Computed values

formula	case	method	⁶⁹Ga quadrupole coupling constant [MHz]	net unpaired spin inside the atomic Voronoi polyhedron [electrons]
α-gallium nitride	B on the Ga site adjacent to As on the N site, charge +1, spin 1/2, about Cs symmetry, nucleus: Ga with 3 N at 1.92 to 1.93 Å and 1 As at 2.31 Å, 2.31 Å from the atom with the most spin, mean of 2 alike	PBEsol on HSE06 geometries	11.1	0.014